According to one-shot HSE06 on r²SCAN+rVV10 orbitals and geometries, a t-ZrO2 (100) slab in vacuum (P42/nmc, 8 cation layers) (H2O adsorbed on both surfaces at 4 per 37 Å² each, indexed to lattice parameters 3.6, 3.6 and 5.2 Å) (remark: not checked against measurements; some molecules are loosely bound and turn easily; sensitive to the arrangement of H; the k-mesh can miss a band edge) has an electron affinity (from the bulk band edge, mean of both faces) of 2.33 eV.
According to r²SCAN, the exchange of a solute Sn atom with a neighboring Ru vacancy in ruthenium metal (Ru) [No. 194] (2.64 Å hop along (0.33, 0.67, 0.5) in fractional coordinates) (remark: not checked against measurements) has an energy barrier of 0.89 eV.
According to r²SCAN, the H_{i}–F_{O} center in hafnium orthosilicate (HfSiO4) [No. 141] (charge 0, C1 symmetry, local vibrational mode: the 4th highest of 4, a bend or wag of H across its bond to Si, in a phonon gap) (remark: its lab check passed, but had no case like this) has a harmonic wavenumber of 809 cm-1.
According to PBEsol, rutile TiO2 with 2 Ti replaced by Sc and 1 oxygen vacancy in a supercell of 8 formula units (0% biaxially strained (110) film, most stable arrangement identified, orthorhombic Imm2, axes as in ideal rutile, taking a ≤ b, single-domain state at constant strain and 0 K) (remark: the same calculation in r2SCAN+rVV10 missed its lab check; for one orientation of the dopants; undoped rutile TiO2 comes out much too soft) has a mean static permittivity of 40.0, a static permittivity normal to the film of 19.2, a static permittivity along a of 39.3, a static permittivity along b of 39.3 and a static permittivity along c of 41.3.
According to PBEsol ΔSCF on r²SCAN+rVV10 geometries, an O atom (in C2H4O; bonded to C, and to Si of the surface) of reacted MeCHO (inserted into a surface Si-O bond) on amorphous SiO2 with 4.1 F per nm² (coverage 0.69 per nm²) (remark: its lab check passed, but had no case like this; one small patch, and a learned potential made the glass; the surface is metastable, as it has a lower form; other products may be lower) has a core-level O 1s binding energy (from the vacuum level of the adsorbate-free surface, calibrated to one measured line) of 538.48 eV and a core-level O 1s binding-energy shift (relative to the substrate's own line) of -0.29 eV.
According to r²SCAN+rVV10, one CO2 molecule in amorphous SiOCN with 11% H (modelled as Si40O40N18C10H14) (at one cell's bottleneck, in a ring of 8 Si, 1 C, 1 N and 6 O atoms, centred 1.93 Å from the nearest atom of the undisturbed glass, closest contact O to O 2.40 Å, at the transition state) (remark: the glass is a bond-switching model; for the intact gas, which may also react with the glass) has a Bader charge of the molecule of -0.05 e, a longest bond length in the molecule of 1.169 Å, a largest displacement of an atom of the glass of 1.35 Å and a strain energy of the glass of 0.85 eV.
At the r²SCAN-D4//ωB97X-D3(BJ) level, gaseous GaMe2(NiPr2) (name: (diisopropylamido)dimethylgallium) (remark: this method's mean absolute error is over its lab check's limit) shows a vertical ionization energy of 7.37 eV.
According to optB88-vdW//r²SCAN+rVV10, (dimethylamino)trimethylsilane adsorbed on bare a-HfO2 (supercell area of 1.19 nm²) (remark: not checked against measurements; one patch of a glass that a learned potential made) has a molecular adsorption energy (negative if bound) of -1.76 eV.
According to transition-state theory on r²SCAN+rVV10, the reaction O-H* + Ru(C6H6)(chd) → O-Ru(chd)(C6H6·H)* (Ru(C6H6)(chd) = (benzene)(1,3-cyclohexadiene)ruthenium) on amorphous Al2O3 with 7.2 OH per nm² (1.11 nm² cell, gas at 10 Pa) (remark: this method missed its lab check on sticking probabilities; a lower path may exist; includes a surface proton's move; one patch of a glass that a learned potential made; the product can fall back, so it assumes a further step that takes 1 s; the slab has a lower form; with estimated vibrations) has a log10 of the net rate per site in s⁻¹, ignoring competing reactions (150 °C) of -14.9, a log10 of the net rate per site in s⁻¹, ignoring competing reactions (250 °C) of -14.5, a log10 of the net rate per site in s⁻¹, ignoring competing reactions (350 °C) of -14.6 and a log10 of the net rate per site in s⁻¹, ignoring competing reactions (450 °C) of -14.7.
At the ωB97M-V//ωB97X-D3(BJ) level, the gas-phase dissociation Hf(NMe2)3(OEt)⁺ → Hf(NMe2)3⁺ + OEt (remark: not checked against measurements; a structure keeps a stray imaginary mode) shows a dissociation energy at 0 K of 3.53 eV.
According to r²SCAN+rVV10, (3-aminopropyl)triethoxysilane adsorbed on Si(100)-(2×1), with one Cl on each dimer atom (non-dissociative adsorption, θ = 0.42 nm⁻²) has a shortest bond from adsorbate N to surface Si of 1.96 Å, a shortest hydrogen bond (N-H···Cl, from the adsorbate's H to the acceptor) of 2.48 Å, a largest change in C-N bond length on adsorption of 0.041 Å, a largest change in N-H bond length on adsorption of 0.017 Å and a largest change in C-O bond length on adsorption of 0.014 Å.
At the PBE0-D3(BJ)//ωB97X-D3(BJ) level, the gas-phase dissociative electron attachment e⁻ + AsMe2(SMe) → AsMe(SMe)⁻ + CH3 (remark: not checked against measurements) shows a thermochemical threshold energy at 0 K of 1.45 eV.